First-principles data

[DFT (PBEsol)] Cd2SiGeO6 (R3): CdSiO3–CdGeO3 mixing energy (R-3 endmembers as reference) = 4.944 meV per atom
[r2SCAN+SOC] CaTi2Ir3 (P4/mmm), (110)-oriented surface, 8.6 Å thick: work function φ = 3.95 eV
[rVV10] Ta2W2S7Te (P3m1), Al atom occupying a W lattice site (next to 3 S and 3 Te), 1/8 substitution: energy of substitution = 1.58 eV
[GW (G₀W₀@PBEsol)] InGaAlP3 (Cc), (010)-oriented surface, 11.9 Å thick: calculated min. direct gap = 2.514 eV
[DFT (r2SCAN)] KAgF4 (I4/mcm), neutral Ag self-interstitial, 24-atom simulation cell, with respect to the elemental phases: formation energy E_f = -0.01 eV
[DFT (r2SCAN)] YRhSb (F-43m), Lu substituting for Y, 1 in 8: DOS near E_F (about ±0.4 eV) = 0.857 states/eV per atom
[DFT (r2SCAN)] Sn5Ge2Si5 (P1), neutral Ge antisite on the Sn site (site 2 of 5), 24-atom simulation cell, with respect to the elemental phases: formation energy E_f = -0.05 eV
[HSE06+D3] AgGaP2SeS5 (P1): mean nearest-neighbour distance of Se = 2.186 angstrom
[EV93] LaFeF6 (Fm-3m), (001)-oriented surface, 12.8 Å thick: total magnetic moment per atom = 0.46 μB/atom
[DFT (r2SCAN)] Sr3Ni3Ga4 (R3m): unit-cell parameter a = 10.31 angstrom, lattice parameter c = 6.942 angstrom
[DFT (PBEsol)] In3GaP2Sb2 (Pm), neutral vacancy on the P sublattice (next to 2 Ga and 2 In), 32-atom simulation cell, with respect to the elemental phases: formation energy E_f = 0.94 eV
[TPSS] IrNi2Zn4 (I4/mmm): DOS near E_F (about ±0.4 eV) = 0.368 states/eV per atom
[TM] ilmenite NiTiO3, Mo atom occupying a Ti lattice site, 1/8 substitution (remark: not the ground state; doubtful): net magnetic moment of the simulation cell (spin only) = 14 μ_B, largest atomic spin magnetic moment = 1.593 μ_B
[hybrid DFT (HSE06)] Hf2NiSi2 (P4/mbm), (100)-oriented surface, 6.1 Å thick: electron affinity = 3.80 eV
[DFT (PBEsol)] Mn3Fe3Ni (R3m), Cu substituting for Fe (next to 6 Fe, 5 Mn and 3 Ni), 1 in 12 (remark: doubtful): DOS near E_F (about ±0.4 eV) = 1.179 states/eV per atom, spin polarisation of the electronic states near the Fermi level = 11.16 %, net magnetic moment of the simulation cell (spin only) = 30.57 μ_B, largest atomic spin magnetic moment = 2.326 μ_B
[PET-OMAD-S (machine-learned potential)] Zr3In2Al (P4/mmm): Voigt–Reuss–Hill shear modulus = 51.86 GPa, Young's modulus (Voigt–Reuss–Hill average) = 132.9 GPa, single-crystal elastic constant C11 = 161.3 GPa, single-crystal elastic constant C12 = 64.90 GPa, single-crystal elastic constant C13 = 77.54 GPa, single-crystal elastic constant C33 = 150.1 GPa
[WC] HfZr3Se8 (P1): hole effective mass (harmonic mean over directions) = 0.273 m_e, ZrSe2–HfSe2 mixing energy (Pca21 endmembers as reference) = 0.256 meV per atom
[hybrid DFT (HSE06)] YSi3 (I4/mmm), In atom occupying an Y lattice site (17-fold site), 1/8 substitution: DOS near E_F (about ±0.4 eV) = 0.292 states/eV per atom
[DFT (PBEsol)] Ta3MnGa2C2 (P3m1), Nb atom occupying a Ta lattice site (site 2 of 3), 1/12 substitution: DOS near E_F (about ±0.4 eV) = 0.470 states/eV per atom, spin polarisation of the electronic states near the Fermi level = -4.25 %, net magnetic moment of the simulation cell (spin only) = 4.473 μ_B, largest atomic spin magnetic moment = 1.103 μ_B
[MACE-MPA-0 (machine-learned potential)] PtPd8As2 (C2/m): bulk modulus B = 146 GPa
[DFT (r2SCAN)] RuCoGaGe (F-43m), Si atom occupying a Ga lattice site, 1/8 substitution: unit-cell parameter a = 5.876 angstrom, average distance from the dopant site to its 8 nearest neighbors = 2.486 angstrom, relative variation of the volume per atom = -0.329 %
[hybrid DFT (HSE06)] Sr2Pd3Ge (R-3m), neutral Ge antisite on the Pd site, simulation box of 24 atoms: DOS near E_F (about ±0.4 eV) = 0.342 states/eV per atom
[PET-OMAD-S (machine-learned potential)] Ru2PtGa3 (P4/mmm): E_f = -0.45 eV per atom
[hybrid DFT (HSE06)] MgPb2SSe2 (Imm2), (100)-oriented surface, 6.1 Å thick: ionisation energy = 4.29 eV
[DFT (PBEsol)] MoCoNi2 (I4/mmm): mean atomic volume = 11.3 Å^3/atom
[DFT (PBEsol)] BaRu2O6 (Pbam): Debye temperature from elastic constants = 469.1 K
[DFT (r2SCAN)] RhPt3Pd3 (R-3), (10-11) surface, 11.4 Å film: mean nearest-neighbour (NN) spacing = 2.667 angstrom, z_max − z_min of the slab's atomic positions = 10.62 angstrom, closest atom–atom distance = 2.606 angstrom
[hybrid DFT (HSE06)] La3BiSe2 (P-3m1), (10-10) surface, 7.6 Å film (remark: doubtful: the gap is so narrow that the bands may be crossed or inverted): calculated energy band gap = 0.03 eV
[hybrid DFT (HSE06)] Cs4FeO3 (P-1): unit-cell parameter a = 7.094 angstrom, unit cell dimension b = 7.140 angstrom, lattice parameter c = 10.07 angstrom
[DFT (PBEsol)] MgZnO2 (P-4m2), (100) surface, 11.3 Å film: electron affinity = 3.79 eV
[DFT (PBEsol)] CoPt6Ni5 (P4/mmm), neutral vacancy on the Co sublattice, simulation box of 48 atoms (remark: doubtful): net magnetic moment of the simulation cell (spin only) = 28.59 μ_B
[r2SCAN+rVV10] Ta2Mo2Se5Te3 (P3m1), I atom occupying a Te lattice site (site 1 of 3), 1/9 substitution: DOS near E_F (about ±0.4 eV) = 0.298 states/eV per atom, largest atomic spin magnetic moment = 0.432 μ_B